Computed values

Crystal & Symmetry & System & Functional & Remark & Result \\
\hline
PbZnF6 & R-3 & (01-12) surface & band alignment in G0W0 (on r2SCAN's bands) & - & electron affinity by G0W0 6.83 eV \\
LiNiN & P4/mmm & - & r²SCAN & - & largest atomic moment 0.66 μB; magnetisation 0.00 T; size of the spin polarisation at Fermi level 0.00 %; lead of parallel spins over the best other order -12.7 meV per magnetic atom \\
La2Co3 & Cmce & - & r²SCAN & - & calculated band gap 0.0 eV \\
Cr2C & Pnnm & - & r²SCAN & - & largest atomic moment 1.89 μB; magnetisation 0.00 T; size of the spin polarisation at Fermi level 0.00 %; lead of parallel spins over the best other order -76 meV per magnetic atom \\
Rb2AgVSe4 & Fddd & (011) surface & r2SCAN+rVV10 & - & surface energy 0.2 J/m2 \\
YbMn2Sb2 & P-3m1 & - & r²SCAN & - & shear modulus 29 GPa; Young's modulus 72 GPa \\
LiMoN2 & R3m & - & r²SCAN & the magnetic order is undecided & net magnetic moment 0.1 μB/atom \\
MgNiMnO4 & P4122 & - & r2SCAN+U & - & shear modulus 71 GPa; Young's modulus 187 GPa \\
LiGdTe2 (10-14) & R-3m & - & r2SCAN+rVV10 & - & surface energy 0.5 J/m2 \\
Pb15NiS48 & P1 & - & r2SCAN+rVV10 & - & bulk modulus 19 GPa \\
Ba24Sr7PrO32 & R3m & - & r²SCAN & - & volume 20 Å³/atom \\
PuPt & Cmcm & - & r²SCAN & - & bulk modulus 102 GPa \\